Task: estimate the DFT (PBEsol) result for ZrRuAuZn (#47) (in the ZrRuRhZn lattice).
Answer: theoretical bandgap 0.00 eV